Relaxed structures from a DFT study of Mg on Si's site next to Si on N's site in Si3N4 (P63/m)

They can include metastable forms and reference structures, such as a clean host or a free molecule. Learned potentials proposed many of the starting structures, and made any amorphous part.

A periodic cell (MgN95Si72, charge +1), relaxed in DD-r2SCAN (24.8% exact exchange):
168
Lattice="0 -13.1054 0 11.3496 -6.5527 0 -3.7832 6.5527 11.5686" pbc="T T T"
N 8.582 -15.279 0.716
Si 5.375 -14.615 0.723
Si 9.974 -14.265 0.709
N 5.216 -12.893 0.731
N 1.369 -11.151 0.725
N 8.937 -11.122 0.729
Si -0.213 -10.464 0.725
Si 7.358 -10.416 0.741
N -0.009 -8.755 0.718
N 4.769 -8.738 0.73
Si 1.574 -8.08 0.72
Si 9.143 -8.059 0.726
N 1.412 -6.361 0.724
N 8.952 -6.351 0.718
N 5.16 -4.515 0.705
Si 3.565 -3.867 0.717
N 1.028 -2.172 0.712
N 3.784 -2.164 0.726
Si 2.41 -1.14 0.718
Si 6.103 -7.66 0.768
N 7.531 -8.683 0.871
N 10.025 -8.535 2.143
Si 5.986 -4.956 2.145
N 10.34 -17.547 2.18
Si 7.789 -15.761 2.167
N 6.208 -15.073 2.167
N 2.371 -13.316 2.171
N 9.948 -13.324 2.156
Si 5.182 -11.962 2.179
Si 2.198 -11.606 2.169
Si 9.796 -11.613 2.151
N 3.793 -10.953 2.176
N 6.576 -10.914 2.195
Si 3.971 -9.261 2.168
N 2.396 -8.549 2.167
N 5.929 -6.686 2.204
Si 1.389 -5.425 2.175
Si 8.932 -5.432 2.166
N 0.021 -4.385 2.159
N 2.771 -4.378 2.171
N 7.588 -4.373 2.171
Si 0.258 -2.692 2.156
N 8.587 -15.275 3.615
Si 5.379 -14.627 3.617
Si 9.983 -14.259 3.613
N 5.221 -12.908 3.616
N 1.376 -11.151 3.615
N 8.991 -11.182 3.616
Si -0.205 -10.465 3.614
Si 7.448 -10.477 3.616
N -0.01 -8.76 3.612
N 4.777 -8.709 3.615
Si 9.269 -8.181 3.615
Si 1.57 -8.08 3.616
Mg 6.801 -7.865 3.615
Si 4.528 -6.863 3.616
N 8.854 -6.463 3.614
N 1.329 -6.367 3.618
N 5.196 -4.472 3.616
Si 3.564 -3.866 3.617
N 1.027 -2.183 3.617
N 3.785 -2.166 3.619
Si 2.41 -1.145 3.619
N 6.577 -10.915 5.038
N 5.929 -6.687 5.028
N -1.01 2.11 5.046
Si 5.182 -11.962 5.052
Si 2.198 -11.607 5.062
N 3.793 -10.953 5.054
Si 3.971 -9.261 5.062
N 2.397 -8.548 5.063
N -1.402 -6.771 5.069
Si 1.39 -5.425 5.061
Si 8.932 -5.432 5.061
Si -1.554 -5.06 5.08
Si 5.986 -4.956 5.087
N 0.021 -4.384 5.076
N 2.771 -4.377 5.064
N 7.587 -4.373 5.059
Si 0.258 -2.692 5.078
Si 7.789 -2.656 5.063
N -1.324 -1.982 5.087
N 6.207 -1.968 5.066
N 2.372 -0.211 5.067
N 7.53 -8.684 6.362
N 8.58 -15.279 6.513
N 5.217 -12.893 6.5
N 1.369 -11.152 6.504
N 8.938 -11.121 6.503
Si -0.213 -10.465 6.501
Si 7.359 -10.417 6.492
N -0.008 -8.755 6.501
N 4.771 -8.74 6.499
Si 1.575 -8.08 6.511
Si 9.142 -8.06 6.504
Si -1.375 -7.713 6.513
Si 6.104 -7.661 6.463
N 1.414 -6.359 6.513
N 8.949 -6.353 6.508
N 5.159 -4.515 6.528
Si 3.564 -3.865 6.518
N 1.026 -2.17 6.523
N 3.784 -2.162 6.517
Si 5.375 -1.509 6.511
Si 2.409 -1.139 6.522
Si 5.165 -11.946 7.945
N 3.782 -10.926 7.948
N 6.554 -10.911 7.936
N 6.131 -6.748 7.93
N -1.387 -1.968 7.945
N -1.017 2.157 7.949
Si 3.979 -9.22 7.956
N 2.404 -8.521 7.958
N -1.407 -6.756 7.951
Si 1.377 -5.403 7.957
Si -1.588 -5.038 7.956
Si 5.972 -5.024 7.959
N -0.003 -4.37 7.955
N 2.766 -4.373 7.962
N 7.561 -4.369 7.957
Si 0.203 -2.663 7.958
Si 7.77 -2.66 7.958
N 6.195 -1.956 7.961
N 2.378 -0.202 7.969
Si -2.417 1.152 7.958
Si 2.197 1.512 7.955
Si 7.354 -10.438 9.394
N -0.006 -8.732 9.398
N 4.791 -8.719 9.393
N 7.555 -8.728 9.364
Si 1.579 -8.06 9.403
Si -1.381 -7.7 9.4
Si 6.177 -7.695 9.381
N 1.413 -6.34 9.408
N -2.421 -4.588 9.399
N 5.143 -4.584 9.407
Si 3.569 -3.879 9.41
N 0.999 -2.159 9.404
N 3.776 -2.17 9.439
Si -2.209 -1.509 9.396
Si 5.363 -1.502 9.402
Si 2.393 -1.141 9.42
N -2.387 0.205 9.4
N 5.191 0.214 9.392
N 1.364 1.968 9.394
Si -0.214 2.665 9.396
N -2.779 4.391 9.403
Si 5.153 -11.95 10.837
N 3.78 -10.921 10.842
N 6.552 -10.943 10.842
Si 3.988 -9.212 10.84
N 2.416 -8.508 10.844
N -1.406 -6.753 10.843
N 6.158 -6.758 10.837
Si -1.587 -5.041 10.843
Si 5.978 -5.039 10.846
N -0.003 -4.373 10.849
N 7.563 -4.372 10.85
Si 0.193 -2.667 10.843
Si 7.77 -2.664 10.845
N -1.384 -1.972 10.838
Si -2.409 1.147 10.85
Si 2.19 1.53 10.841
N -1.017 2.169 10.845
Si 1.382 -5.394 10.853
N 2.767 -4.353 10.866
N 6.181 -1.966 10.854
N 2.349 -0.195 10.871

A periodic cell (MgN95Si72, net moment 1 μB), relaxed in DD-r2SCAN (24.8% exact exchange):
168
Lattice="0 -13.1054 0 11.3496 -6.5527 0 -3.7832 6.5527 11.5686" pbc="T T T"
N 8.582 -15.263 0.711
Si 5.367 -14.629 0.716
Si 9.977 -14.25 0.704
N 5.161 -12.921 0.707
N 1.368 -11.15 0.719
N 8.941 -11.123 0.721
Si -0.199 -10.432 0.708
Si 7.348 -10.448 0.748
N 0.001 -8.729 0.692
N 4.769 -8.745 0.733
Si 1.582 -8.064 0.712
N 1.412 -6.349 0.721
N 8.962 -6.338 0.733
N 5.168 -4.534 0.713
Si 3.571 -3.885 0.723
N 1.037 -2.184 0.711
N 3.783 -2.184 0.725
Si 2.413 -1.152 0.719
Si 9.145 -8.057 0.755
Si 6.119 -7.677 0.779
N 7.531 -8.71 0.866
N 10.356 -17.459 2.155
Si 7.79 -15.748 2.165
N 6.206 -15.065 2.164
N 2.366 -13.326 2.171
N 9.954 -13.315 2.15
Si 5.151 -12.001 2.165
Si 2.184 -11.616 2.169
Si 9.78 -11.599 2.162
N 3.775 -10.966 2.169
N 6.564 -11.039 2.154
Si 3.96 -9.275 2.165
N 2.392 -8.544 2.159
N 10.05 -8.489 2.153
N 5.965 -6.711 2.22
Si 1.379 -5.413 2.172
Si 8.98 -5.375 2.168
Si 6.011 -4.976 2.151
N 0.012 -4.374 2.159
N 2.777 -4.391 2.172
N 7.598 -4.356 2.161
Si 0.246 -2.676 2.162
N 8.585 -15.255 3.615
Si 5.371 -14.638 3.617
Si 9.985 -14.242 3.611
N 5.162 -12.932 3.616
N 1.363 -11.16 3.617
N 8.958 -11.194 3.613
Si 7.368 -10.5 3.614
Si -0.2 -10.434 3.614
N 0 -8.733 3.611
N 4.748 -8.731 3.613
Si 1.579 -8.062 3.612
Mg 6.811 -8.047 3.614
Si 9.25 -8.042 3.616
Si 4.576 -6.883 3.614
N 1.332 -6.354 3.615
N 9.071 -6.285 3.615
N 5.214 -4.479 3.615
Si 3.575 -3.888 3.617
N 1.04 -2.193 3.618
N 3.785 -2.187 3.619
Si 2.413 -1.158 3.62
N 5.965 -6.71 5.009
Si 5.151 -12.001 5.067
Si 2.184 -11.617 5.065
N 3.775 -10.966 5.061
N 6.564 -11.039 5.075
Si 3.961 -9.275 5.062
N 2.394 -8.545 5.064
N -1.396 -6.761 5.071
Si 1.379 -5.412 5.057
Si 8.979 -5.376 5.062
Si -1.57 -5.046 5.064
Si 6.011 -4.976 5.08
N 0.013 -4.374 5.072
N 2.777 -4.39 5.062
N 7.597 -4.356 5.069
Si 0.247 -2.675 5.073
Si 7.789 -2.642 5.065
N 6.205 -1.96 5.071
N -1.299 -1.936 5.08
N 2.367 -0.221 5.07
N -0.994 2.198 5.073
N 7.531 -8.71 6.364
Si 6.119 -7.677 6.45
N 8.58 -15.263 6.518
N 5.162 -12.921 6.525
N 1.369 -11.153 6.514
N 8.942 -11.12 6.505
Si -0.199 -10.433 6.52
Si 7.348 -10.448 6.48
N 0.002 -8.729 6.524
N 4.772 -8.747 6.492
Si 1.583 -8.064 6.511
Si 9.145 -8.057 6.477
Si -1.373 -7.699 6.515
N 1.415 -6.348 6.508
N 8.959 -6.339 6.497
N 5.166 -4.534 6.518
Si 3.57 -3.884 6.513
N 1.037 -2.183 6.526
N 3.782 -2.183 6.519
Si 5.367 -1.524 6.521
Si 2.413 -1.151 6.525
N 6.552 -10.931 7.939
N 6.139 -6.756 7.919
N -1.386 -1.961 7.935
Si 5.158 -11.958 7.954
N 3.781 -10.927 7.956
Si 3.984 -9.222 7.952
N 2.412 -8.517 7.955
N -1.405 -6.751 7.957
Si 1.376 -5.401 7.953
Si -1.586 -5.033 7.952
Si 5.979 -5.031 7.952
N -0.001 -4.368 7.957
N 2.773 -4.386 7.96
N 7.566 -4.368 7.957
Si 0.201 -2.66 7.953
Si 7.772 -2.659 7.961
N 6.194 -1.963 7.97
N 2.379 -0.209 7.973
Si -2.41 1.152 7.95
Si 2.199 1.506 7.96
N -1.014 2.167 7.956
Si 7.354 -10.441 9.386
N -0.004 -8.735 9.403
N 4.795 -8.719 9.39
N 7.559 -8.731 9.356
Si 1.581 -8.062 9.399
Si -1.38 -7.7 9.401
Si 6.183 -7.696 9.373
N 1.406 -6.345 9.398
N -2.419 -4.587 9.398
N 5.149 -4.588 9.4
Si 3.572 -3.889 9.409
N 1.001 -2.161 9.404
N 3.776 -2.179 9.439
Si -2.206 -1.508 9.385
Si 5.363 -1.508 9.415
Si 2.397 -1.148 9.424
N -2.385 0.207 9.395
N 5.189 0.208 9.405
N 1.368 1.961 9.401
Si -0.21 2.662 9.403
N -2.779 4.393 9.405
Si 5.16 -11.952 10.848
N 3.785 -10.921 10.842
N 6.554 -10.933 10.837
Si 3.993 -9.213 10.838
N 2.417 -8.514 10.838
N -1.407 -6.757 10.845
N 6.162 -6.753 10.826
Si 1.373 -5.405 10.847
Si -1.587 -5.044 10.842
Si 5.981 -5.035 10.843
N -0.004 -4.373 10.843
N 7.566 -4.368 10.843
Si 0.196 -2.668 10.842
N -1.378 -1.964 10.832
Si -2.409 1.15 10.844
Si 2.198 1.52 10.848
N -1.01 2.16 10.847
N 2.767 -4.376 10.857
Si 7.768 -2.66 10.851
N 6.18 -1.962 10.867
N 2.358 -0.205 10.878

A periodic cell (MgN95Si72, charge +3), relaxed in r2SCAN:
168
Lattice="0 -13.173 0 11.4081 -6.5865 0 -3.8027 6.5865 11.6245" pbc="T T T"
N 8.57 -15.201 0.736
Si 5.351 -14.753 0.749
Si 10.108 -14.326 0.705
N 8.905 -11.301 0.746
N 1.372 -11.227 0.732
Si -0.201 -10.522 0.719
Si 7.368 -10.425 0.726
N 0.018 -8.802 0.732
N 4.837 -8.775 0.734
Si 1.611 -8.117 0.719
Si 9.207 -8.089 0.72
Si 6.2 -7.71 0.727
N 1.359 -6.401 0.72
N 9.028 -6.375 0.711
N 5.195 -4.58 0.718
Si 3.581 -3.944 0.713
N 1.013 -2.162 0.732
Si 2.413 -1.154 0.734
N 5.377 -12.994 0.836
N 7.597 -8.743 0.755
N 3.78 -2.222 0.765
Mg 7.613 -13.135 1.373
Si 6.042 -5.046 2.138
N 10.379 -17.559 2.173
Si 7.901 -15.905 2.19
N 6.291 -15.155 2.2
N 2.463 -13.375 2.191
N 9.884 -13.359 2.171
Si 2.204 -11.651 2.185
Si 9.857 -11.598 2.208
N 6.662 -11.114 2.202
N 3.791 -10.964 2.177
Si 4.01 -9.245 2.183
N 10.026 -8.577 2.173
N 2.434 -8.543 2.181
N 6.142 -6.756 2.197
Si 1.362 -5.469 2.173
Si 9.023 -5.455 2.172
N 2.793 -4.495 2.167
N 0.021 -4.379 2.171
N 7.637 -4.409 2.167
Si 0.216 -2.656 2.182
Si 5.137 -12.006 2.37
N 8.652 -15.352 3.638
N 1.364 -11.214 3.63
N 9.004 -11.183 3.645
Si -0.209 -10.493 3.632
N 0.003 -8.775 3.616
N 4.833 -8.774 3.63
N 7.6 -8.765 3.616
Si 1.595 -8.109 3.638
Si 9.204 -8.107 3.632
Si 6.214 -7.732 3.634
N 1.363 -6.39 3.636
N 9.031 -6.386 3.625
N 5.262 -4.322 3.625
Si 3.458 -3.96 3.637
Si 5.43 -2.388 3.648
N 3.759 -2.258 3.627
N 1.032 -2.177 3.634
Si 2.425 -1.146 3.64
Si 10.047 -14.321 3.655
Si 7.427 -10.475 3.656
Si 5.182 -11.992 4.986
Si 2.207 -11.652 5.086
N 3.792 -10.966 5.074
N 6.606 -11.004 5.068
Si 4.009 -9.251 5.086
N 2.429 -8.545 5.089
N -1.405 -6.783 5.094
N 6.154 -6.756 5.063
Si 1.346 -5.463 5.111
Si 9.017 -5.444 5.085
Si -1.583 -5.057 5.112
Si 6.056 -5.04 5.129
N 2.787 -4.486 5.102
N 0.004 -4.385 5.092
N 7.639 -4.39 5.078
Si 0.211 -2.669 5.094
Si 7.881 -2.682 5.118
N -1.375 -1.972 5.082
N 6.258 -2.027 5.079
N 2.438 -0.205 5.079
N -1.015 2.187 5.082
N 5.224 -12.966 6.458
N 1.373 -11.212 6.535
Si -0.207 -10.502 6.542
Si 7.397 -10.493 6.541
N 0.005 -8.787 6.539
N 4.819 -8.756 6.534
N 7.595 -8.77 6.515
Si 9.196 -8.105 6.538
Si 6.212 -7.729 6.532
N 9.012 -6.38 6.535
N 5.187 -4.601 6.545
N 1.027 -2.175 6.538
N 3.806 -2.21 6.512
Si 5.392 -1.514 6.512
Si 2.431 -1.157 6.54
N 8.64 -15.332 6.558
N 8.982 -11.194 6.551
Si 1.593 -8.112 6.552
Si -1.36 -7.732 6.558
N 1.386 -6.392 6.566
Si 3.59 -3.925 6.554
Si 5.188 -12.021 7.946
N 3.808 -10.98 7.976
N 6.587 -10.996 7.983
Si 4.013 -9.263 7.986
N 2.428 -8.559 8.006
N -1.395 -6.788 8.007
N 6.194 -6.783 7.986
Si 1.373 -5.436 8.019
Si -1.589 -5.064 8.005
Si 6.019 -5.06 8.002
N 0.002 -4.388 8.01
N 2.785 -4.422 8.002
N 7.606 -4.381 7.995
Si 0.212 -2.672 7.994
Si 7.811 -2.661 8.001
N -1.374 -1.97 7.988
N 6.224 -1.957 7.975
N 2.405 -0.209 7.99
Si -2.423 1.157 7.99
Si 2.217 1.516 7.984
N -1.019 2.173 7.991
Si 7.397 -10.5 9.438
N 7.607 -8.782 9.442
N 4.817 -8.749 9.446
Si 6.23 -7.743 9.427
Si 3.589 -3.908 9.447
Si -2.207 -1.52 9.439
Si 5.389 -1.514 9.431
Si 2.418 -1.153 9.444
N -2.41 0.204 9.443
N 5.21 0.211 9.419
N 1.383 1.978 9.438
Si -0.21 2.666 9.439
N -0.001 -8.79 9.464
Si 1.585 -8.108 9.451
Si -1.377 -7.744 9.453
N 1.419 -6.382 9.487
N -2.427 -4.621 9.459
N 5.171 -4.617 9.453
N 1.024 -2.184 9.451
N 3.798 -2.196 9.454
N -2.79 4.422 9.455
Si 5.191 -12.014 10.873
N 3.813 -10.961 10.912
N 6.579 -10.98 10.895
Si 4.003 -9.252 10.879
N 2.42 -8.547 10.924
N -1.374 -6.798 10.913
N 6.197 -6.789 10.895
Si 1.386 -5.437 10.942
Si -1.587 -5.076 10.903
Si 6.019 -5.063 10.885
N 0.01 -4.408 10.942
N 2.791 -4.416 10.923
N 7.595 -4.383 10.92
Si 0.218 -2.684 10.9
Si 7.809 -2.663 10.898
N -1.365 -1.977 10.895
N 6.213 -1.984 10.895
N 2.39 -0.191 10.9
Si -2.436 1.148 10.891
Si 2.219 1.532 10.879
N -1.022 2.155 10.896

A periodic cell (MgN95Si72, charge +1), relaxed in r2SCAN:
168
Lattice="0 -13.173 0 11.4081 -6.5865 0 -3.8027 6.5865 11.6245" pbc="T T T"
N 8.626 -15.356 0.72
Si 5.402 -14.691 0.726
Si 10.025 -14.337 0.713
N 5.24 -12.961 0.733
N 1.375 -11.209 0.729
N 8.983 -11.18 0.732
Si -0.213 -10.516 0.727
Si 7.396 -10.472 0.743
N -0.009 -8.798 0.72
N 4.794 -8.783 0.734
Si 1.583 -8.121 0.722
Si 9.191 -8.099 0.73
N 1.419 -6.393 0.727
N 8.999 -6.383 0.722
N 5.187 -4.539 0.708
Si 3.584 -3.888 0.721
N 1.033 -2.183 0.716
N 3.803 -2.176 0.73
Si 2.423 -1.147 0.722
Si 6.136 -7.7 0.771
N 7.57 -8.731 0.874
N 10.394 -17.633 2.189
Si 7.829 -15.84 2.177
N 6.24 -15.148 2.178
N 2.382 -13.385 2.181
N 9.999 -13.392 2.167
Si 5.204 -12.027 2.188
Si 2.207 -11.667 2.18
Si 9.845 -11.672 2.162
N 3.81 -11.01 2.185
N 6.609 -10.98 2.202
Si 3.99 -9.31 2.178
N 2.408 -8.592 2.177
N 10.08 -8.574 2.153
N 5.967 -6.723 2.213
Si 1.396 -5.453 2.185
Si 8.98 -5.455 2.175
Si 6.019 -4.984 2.155
N 0.02 -4.407 2.17
N 2.786 -4.403 2.182
N 7.627 -4.393 2.181
Si 0.259 -2.705 2.167
N 8.631 -15.351 3.633
Si 5.406 -14.703 3.634
Si 10.034 -14.331 3.63
N 5.244 -12.975 3.633
N 1.381 -11.209 3.633
N 9.034 -11.241 3.633
Si -0.207 -10.517 3.631
Si 7.479 -10.537 3.634
N -0.01 -8.804 3.629
N 4.802 -8.759 3.632
Si 9.321 -8.209 3.633
Si 1.578 -8.121 3.633
Mg 6.833 -7.921 3.633
Si 4.544 -6.897 3.633
N 8.912 -6.484 3.631
N 1.338 -6.4 3.635
N 5.223 -4.496 3.634
Si 3.584 -3.887 3.635
N 1.033 -2.194 3.635
N 3.805 -2.178 3.637
Si 2.422 -1.151 3.636
Si 5.204 -12.027 5.077
Si 2.207 -11.667 5.086
N 3.81 -11.01 5.08
N 6.609 -10.981 5.065
Si 3.991 -9.31 5.087
N 2.409 -8.591 5.088
N -1.409 -6.805 5.094
N 5.968 -6.723 5.054
Si 1.396 -5.452 5.086
Si 8.979 -5.455 5.087
Si -1.563 -5.085 5.104
Si 6.019 -4.985 5.112
N 0.021 -4.406 5.099
N 2.786 -4.402 5.089
N 7.626 -4.393 5.084
Si 0.259 -2.705 5.102
Si 7.828 -2.667 5.088
N -1.328 -1.987 5.112
N 6.239 -1.976 5.091
N 2.383 -0.212 5.091
N -1.014 2.126 5.072
N 7.57 -8.732 6.394
N 8.624 -15.355 6.545
N 5.24 -12.961 6.533
N 1.375 -11.21 6.537
N 8.984 -11.179 6.535
Si -0.214 -10.517 6.534
Si 7.396 -10.473 6.524
N -0.008 -8.799 6.533
N 4.796 -8.785 6.53
Si 1.584 -8.12 6.543
Si 9.19 -8.101 6.535
Si -1.382 -7.752 6.545
Si 6.136 -7.701 6.495
N 1.422 -6.391 6.544
N 8.995 -6.385 6.54
Si 3.584 -3.887 6.549
N 3.803 -2.175 6.548
Si 5.402 -1.518 6.543
N 5.185 -4.54 6.559
N 1.032 -2.182 6.555
Si 2.422 -1.146 6.553
Si 5.191 -12.008 7.984
N 3.801 -10.982 7.988
N 6.587 -10.97 7.976
Si 4 -9.267 7.994
N 2.418 -8.564 7.996
N -1.414 -6.79 7.99
N 6.162 -6.783 7.97
Si 1.384 -5.431 7.995
Si -1.596 -5.064 7.994
Si 6.003 -5.051 7.998
N -0.002 -4.393 7.994
N 2.78 -4.398 8
N 7.6 -4.391 7.996
Si 0.204 -2.677 7.996
Si 7.81 -2.673 7.997
N -1.393 -1.977 7.983
N 6.228 -1.966 8
N 2.39 -0.203 8.007
Si -2.429 1.158 7.997
Si 2.208 1.52 7.994
N -1.022 2.168 7.988
Si 7.392 -10.492 9.44
N -0.006 -8.777 9.444
N 4.816 -8.763 9.439
N 7.595 -8.773 9.409
Si 1.588 -8.102 9.448
Si -1.388 -7.739 9.445
Si 6.209 -7.735 9.427
N -2.433 -4.612 9.444
N 1.004 -2.169 9.449
Si -2.22 -1.516 9.441
Si 5.391 -1.51 9.447
N -2.399 0.206 9.446
N 5.218 0.215 9.438
N 1.37 1.977 9.44
Si -0.215 2.678 9.442
N -2.793 4.414 9.448
N 1.42 -6.373 9.453
N 5.17 -4.608 9.452
Si 3.588 -3.9 9.455
N 3.795 -2.181 9.484
Si 2.406 -1.147 9.464
Si 5.179 -12.012 10.89
N 3.799 -10.977 10.894
N 6.585 -11 10.894
Si 4.009 -9.259 10.893
N 2.429 -8.551 10.896
N -1.413 -6.788 10.896
N 6.19 -6.792 10.889
Si 1.388 -5.423 10.905
Si -1.595 -5.067 10.896
Si 6.009 -5.065 10.898
N -0.003 -4.395 10.9
N 2.782 -4.378 10.917
N 7.602 -4.394 10.902
Si 0.195 -2.681 10.895
Si 7.81 -2.677 10.898
N -1.39 -1.981 10.891
N 6.214 -1.975 10.907
N 2.361 -0.196 10.922
Si -2.421 1.153 10.902
Si 2.201 1.537 10.894
N -1.022 2.179 10.898

A periodic cell (MgN95Si72, net moment 1 μB), relaxed in r2SCAN:
168
Lattice="0 -13.173 0 11.4081 -6.5865 0 -3.8027 6.5865 11.6245" pbc="T T T"
N 8.626 -15.341 0.715
Si 5.395 -14.704 0.719
Si 10.028 -14.324 0.708
N 5.187 -12.988 0.71
N 1.374 -11.208 0.723
N 8.987 -11.181 0.725
Si -0.2 -10.486 0.711
N 0.001 -8.774 0.695
N 4.795 -8.79 0.736
Si 1.59 -8.106 0.715
N 1.42 -6.383 0.724
N 9.008 -6.371 0.737
N 5.194 -4.557 0.717
Si 3.589 -3.906 0.726
N 1.043 -2.195 0.714
N 3.802 -2.195 0.729
Si 2.425 -1.158 0.722
Si 7.386 -10.503 0.751
Si 9.193 -8.098 0.759
Si 6.151 -7.717 0.782
N 7.57 -8.756 0.87
N 10.409 -17.55 2.165
Si 7.829 -15.828 2.175
N 6.239 -15.141 2.175
N 2.377 -13.394 2.181
N 10.005 -13.383 2.161
Si 5.177 -12.063 2.175
Si 2.194 -11.676 2.179
Si 9.83 -11.659 2.173
N 6.598 -11.098 2.163
N 3.794 -11.022 2.179
Si 3.981 -9.323 2.175
N 2.405 -8.588 2.17
N 10.104 -8.532 2.163
N 6 -6.745 2.228
Si 1.386 -5.441 2.183
Si 9.026 -5.402 2.178
Si 6.043 -5.003 2.16
N 0.012 -4.397 2.17
N 2.792 -4.416 2.183
N 7.637 -4.377 2.171
Si 0.248 -2.689 2.173
N 8.629 -15.332 3.633
Si 5.399 -14.712 3.635
Si 10.036 -14.315 3.629
N 5.188 -12.998 3.633
N 9.003 -11.252 3.631
N 1.369 -11.218 3.634
Si 7.404 -10.551 3.632
Si -0.202 -10.488 3.632
N 0 -8.778 3.628
N 4.775 -8.779 3.63
Si 1.587 -8.104 3.63
Mg 6.845 -8.087 3.632
Si 9.295 -8.084 3.634
Si 4.59 -6.916 3.632
N 1.341 -6.388 3.632
N 9.118 -6.317 3.632
N 5.241 -4.502 3.633
Si 3.594 -3.907 3.634
N 1.046 -2.204 3.635
N 3.805 -2.198 3.637
Si 2.425 -1.163 3.637
N 6 -6.745 5.036
Si 5.177 -12.063 5.091
Si 2.195 -11.677 5.089
N 6.598 -11.099 5.101
N 3.794 -11.023 5.086
Si 3.982 -9.324 5.086
N 2.407 -8.588 5.089
N -1.403 -6.796 5.096
Si 1.386 -5.44 5.082
Si 9.025 -5.403 5.086
Si -1.578 -5.071 5.089
Si 6.043 -5.003 5.106
N 0.013 -4.396 5.096
N 2.792 -4.414 5.086
N 7.636 -4.377 5.094
Si 0.248 -2.689 5.098
Si 7.828 -2.655 5.09
N 6.237 -1.968 5.096
N -1.304 -1.944 5.105
N 2.378 -0.222 5.095
N -0.999 2.209 5.097
N 7.57 -8.756 6.396
N 8.624 -15.34 6.55
N 1.375 -11.211 6.546
N 8.987 -11.179 6.537
Si 7.386 -10.503 6.512
N 4.798 -8.792 6.524
Si 1.591 -8.106 6.543
Si 9.192 -8.098 6.508
Si -1.38 -7.738 6.546
Si 6.152 -7.716 6.482
N 1.423 -6.381 6.539
N 9.005 -6.371 6.528
N 5.193 -4.557 6.549
Si 3.589 -3.905 6.544
N 3.802 -2.195 6.55
N 5.188 -12.989 6.557
Si -0.2 -10.487 6.551
N 0.002 -8.774 6.556
N 1.043 -2.194 6.557
Si 5.394 -1.531 6.553
Si 2.425 -1.157 6.556
Si 5.184 -12.02 7.992
N 3.801 -10.984 7.995
N 6.586 -10.989 7.978
Si 4.005 -9.27 7.991
N 2.425 -8.56 7.994
N -1.413 -6.785 7.996
N 6.17 -6.79 7.959
Si 1.383 -5.429 7.992
Si -1.594 -5.06 7.99
Si 6.01 -5.057 7.991
N -0.001 -4.39 7.996
N 2.788 -4.41 7.998
N 7.605 -4.39 7.995
Si 0.203 -2.673 7.991
Si 7.812 -2.673 7.999
N -1.392 -1.971 7.973
N 6.227 -1.972 8.009
N 2.39 -0.209 8.011
Si -2.423 1.158 7.989
Si 2.211 1.514 7.998
N -1.019 2.178 7.995
Si 7.392 -10.495 9.432
N -0.004 -8.78 9.449
N 4.819 -8.763 9.436
N 7.598 -8.776 9.401
Si 1.589 -8.104 9.444
Si -1.387 -7.74 9.446
Si 6.215 -7.736 9.42
N 1.414 -6.378 9.443
N -2.432 -4.611 9.443
N 5.175 -4.612 9.445
N 1.006 -2.172 9.449
Si -2.217 -1.516 9.43
N -2.397 0.208 9.44
N 1.374 1.971 9.446
Si -0.211 2.675 9.448
Si 3.59 -3.91 9.454
N 3.796 -2.191 9.484
Si 5.391 -1.516 9.461
Si 2.409 -1.154 9.469
N 5.215 0.209 9.451
N -2.793 4.416 9.451
Si 5.186 -12.014 10.901
N 3.804 -10.977 10.894
N 6.587 -10.99 10.89
Si 4.014 -9.26 10.891
N 2.43 -8.558 10.891
N -1.415 -6.792 10.897
N 6.193 -6.787 10.879
Si 1.38 -5.433 10.899
Si -1.595 -5.07 10.894
Si 6.012 -5.061 10.896
N -0.004 -4.396 10.895
N 2.782 -4.4 10.909
N 7.605 -4.391 10.895
Si 0.198 -2.682 10.894
Si 7.808 -2.674 10.904
N -1.384 -1.973 10.884
N 6.213 -1.972 10.919
N 2.369 -0.206 10.929
Si -2.421 1.156 10.896
Si 2.209 1.527 10.9
N -1.015 2.17 10.899
